Formula; Case; Theory; Remark; Result
oxygen interstitial near the heterointerface of an amorphous HfO2 film on amorphous Al2O3; z = 3.1 Å into a-HfO2 (z = 0 at interface 1), bonding neighbors: q = +2, 2 Hf + 1 O, and q = -2, 3 Hf; HSE06; "one site in one model; a metastable level; includes a wider rearrangement of the stack; the defect moves or rebonds away from this site; not converged with the cell's size; this method missed its lab check; includes rebonding"; "vertical charge transition level above the VBM of amorphous HfO2 (charge -1 → -2) 3.21 eV; reorganisation energy released in charge state -2 after vertical charge transition from -1 2.09 eV; total mass-weighted displacement, -1/-2 35.2 amu^½ Å"
oxygen interstitial near the heterointerface of an amorphous HfO2 film on amorphous SiO2; located 1.0 Å from interface 2 within a-HfO2, at q = +2 bonded to 2 Hf + 1 O, at q = -2 bonded to 2 Hf + 1 Si; HSE06; "one site in one model; a metastable level; the glass itself may hold the carrier; the defect moves or rebonds away from this site; this method missed its lab check; includes rebonding"; "vertical charge transition level above the VBM of amorphous HfO2 (charge +1 → 0) 3.09 eV; reorganisation energy released in charge state 0 after vertical charge transition from +1 2.57 eV; total mass-weighted displacement, +1/0 21.7 amu^½ Å"